Computed values

Si$_{3}$N$_{4}$/Si(001), N atom (bonded to 1 H at 1.03 Å and 3 Si at 1.84 to 1.89 Å; 3.4 Å from the defect's centre; 1.4 Å into the amorphous Si3N4 from the interface) at interstitial H (charge +1; 0.4 Å into the amorphous Si3N4 from the interface) in a stack | hybrid DFT (HSE06) (remark: one small model of the interface; a bond of the stack has broken) | intrinsic-atomic-orbital (IAO) charge of N (ground state) -0.93 e